Crystal	Symmetry	Case	Functional	Remark	Result
(110) facet of IrAl, Al/Ir-terminated, with adsorbed OH	-	1.02 nm² cell	rev-vdW-DF2	lies above a mixture of thinner and denser layers in rev-vdW-DF2	work function at a coverage of 5.9 per nm² 4.37 eV; mean Bader charge per adsorbate at 5.9 per nm² -0.72 e; work function at a coverage of 7.8 per nm² 4.30 eV; mean Bader charge per adsorbate at 7.8 per nm² -0.72 e
aqueous acid attack by H3O⁺ on cluster-modeled SiCN (Si(CH3)3-NHSiH3) with hydrolytic Si-N bond rupture	-	3 further explicit waters, etchant at 1 mol/L, associative path	ωB97M-V/C-PCM//B3LYP-D4	this method missed its lab check; in ωB97M-V/SMD it lies below a neighboring minimum, so is no barrier from that side	free energy of the second transition state (Si–N bond breaking) relative to the isolated reactants at 25 °C 23.9 kJ/mol
α-quartz SiO2	P3221	Zn on Si's site, net spin 1 μB at charge -1 and 0 μB at charge -2	HSE06	such barriers missed their lab check, and real ones can be far lower	activation barrier for capture of a hole at charge -2, Marcus model 1.69 eV
gaseous PBr	-	name: phosphorus monobromide	binary-encounter-Bethe (BEB) theory on Hartree-Fock orbitals with an ωB97M-V threshold	not checked against measurements	kiz (Maxwellian, Te = 2 eV) 3.9e-16 m³/s; kiz (Maxwellian, Te = 3 eV) 2.7e-15 m³/s; kiz (Maxwellian, Te = 5 eV) 1.5e-14 m³/s; kiz (Maxwellian, Te = 10 eV) 6.7e-14 m³/s
trigonal W2C (ditungsten carbide)	P-31m	ruthenium diffusion by exchange with a vacancy, on W's site, paired with a vacancy of W, rich limits set by the pure elements or spontaneous vacancies, ignoring other compounds	optB86b-vdW on r2SCAN geometries	the same calculation in r2SCAN missed its lab check; diffusion in real samples may be far faster	activation energy of diffusion with equilibrium vacancies, W-rich 4.22 eV; activation energy of diffusion with equilibrium vacancies, C-rich 4.14 eV
the reaction CHOH* → COH* + H* on Ni-terminated δ-Ni2Si(100) (axes b < a < c)	-	-	optB88-vdW//rev-vdW-DF2	the same calculation in rev-vdW-DF2 missed its lab check	activation energy (Ea) relative to the adsorbed reactant state 0.84 eV
parallel bilayer of SnS2 on GaSe with its upper layer shifted 5/6 of the cell's long diagonal from AbbA AbC stacking	-	sites lettered from the bottom, anions in capitals, strained to a common lattice, AbbA BcA is at 1/3	r2SCAN+rVV10	not checked against measurements	interlayer sliding energy relative to the AbbA BcA registry 47.22 meV per unit cell; d_int (distance between the layers' facing atomic planes) 3.579 Å; electrostatic potential offset between vacuum plateaus (top minus bottom) -23.5 mV
adsorbate-free Ta (110) facet	-	O atom (in C2H5O; bonded to C, and to 3 Ta of the surface) of reacted EtOH (split into C2H5O (on Ta) and H (on Ta)), coverage 0.81 per nm²	r2SCAN ΔSCF on r2SCAN+rVV10 geometries	not checked against measurements; other products may be lower	core-level O 1s binding-energy shift (relative to O bonded to H and C in gaseous EtOH, after adding the adsorbate-free surface's work function) -1.58 eV; initial-state part of the O 1s shift (relative to O bonded to H and C in gaseous EtOH, after adding the adsorbate-free surface's work function) 2.64 eV; final-state (screening) part of the O 1s shift (relative to O bonded to H and C in gaseous EtOH, after adding the adsorbate-free surface's work function) -4.22 eV
4H-silicon carbide	-	O_i–O_i pair, 4H polytype, charge +1, spin 1/2, about Cs symmetry, nucleus: O with 1 C at 1.39 Å and 2 Si at 1.70 to 1.71 Å, part of the defect, 1.39 Å from the atom with the most spin	HSE06	this charge is never the stable one	isotropic ¹⁷O hyperfine constant A_iso -14.8 MHz; uniaxial hyperfine constant b of the oxygen-17 nucleus (A∥ = a + 2b) -6.02 MHz; ¹⁷O quadrupole coupling constant 9.37 MHz; EFG asymmetry parameter η 0.64; Voronoi spin population of the atom 0.037 electrons; l = 0 projected spin population in the atom's PAW sphere 0.001 electrons
a-HfO2 (6.7 OH/nm²) after dissociative adsorption of MoCl5 into MoCl4* and Cl*	-	H2 adsorbed, 1.19 nm² cell, gas at 10 Pa	transition-state theory on r2SCAN+rVV10	not checked against measurements; one patch of a glass that a learned potential made	log10 of the fractional coverage of physisorbed or chemisorbed intact molecules in equilibrium with the gas at 250 °C, not counting reactions -8.1
polar orthorhombic (Pca21) Hf0.5Zr0.5O2 with Ti on 3.12% of the cation sites	-	stress-free, one quasi-random Zr16Hf15TiO64 cell	HSE06	-	mean static dielectric constant at fixed strain 23.9; κ along the long axis a (static, fixed strain) 20.6; constant-strain static dielectric constant, b-axis component 25.8; clamped static relative permittivity along the polar axis c 25.3
clean (110) surface of molybdenum with adsorbed chlorotrimethylsilane	-	coverage 0.89 per nm², intact	r2SCAN+rVV10	this method missed its lab check; at best metastable, as a reacted form is lower in r2SCAN+rVV10	ΔE_ads (negative means binding) -0.80 eV
gas-phase dissociation Si(O)HMe → Si(O)Me + H	-	-	ωB97M-V//ωB97X-D3(BJ)	not checked against measurements	BDE(0 K) 3.58 eV
clean (0001)-oriented β-Si3N4 surface	-	etch step *Si + *NH2 + HCl(g) → *Si-Cl + NH3(g) (HCl turning NH2 into NH3; once the site has reacted with 2 HCl), 1.50 nm² cell	transition-state theory on RPBE//r2SCAN+rVV10	not checked against measurements; the products lie above the transition state; the surface is metastable, as it has a lower form	log base 10 of the number of barrier crossings per second per open site from the gas at 250 °C and 1 Torr -1.9; log base 10 of the number of barrier crossings per second per open site from the gas at 600 °C and 1 Torr 0.1
a-InGaZnO (In:Ga:Zn = 1:3:6)	-	O atom (bonded to 2 Ga and 1 Zn; 2.87 Å from the defect) at an O vacancy holding one H (charge +1; as H on metal; the missing O was bonded to 1 In, 2 Ga and 1 Zn; nearest metals Ga at 1.8 Å, Zn at 1.9 Å, In at 2.6 Å, Ga at 2.9 Å and Ga at 3.3 Å)	r2SCAN	not checked against measurements; a learned potential made the glass; includes a lasting rearrangement of the glass; without the cell's charged background, about 0.2 eV higher per unit of positive charge; with the core hole its sign may differ	initial-state O 1s core-level shift (CLS) from the mean O binding energy in the defect-free film -0.09 eV; defect-induced initial-state shift in the O 1s binding energy of the same atom -0.01 eV
Si dangling bond (backed by two Si and one O) with B in place of the Si near the interface of HfO2/SiO2 on Si(001)	-	0.6 Å into the Si from interface 1, the upper (001) face of Si against SiO2	HSE06	one site in one model; a metastable level; its depth differs with its charge; this method missed its lab check	+2/+1 CTL with respect to the VBM of Si 0.06 eV